compound & system & theory & d$_{min}$(Tl-Au) at the Tl solute [angstrom] & atoms-in-molecules (AIM) charge of the Tl solute atom [e] & V$_{Voronoi}$ of the Tl solute [Å3] \\
\hline
Tl solute at the Σ5(310)[001] STGB in fcc Au & preferred segregation site, areal solute density 1/0.54 nm⁻² & r2SCAN & 2.92 & 0.55 & 21.7 \\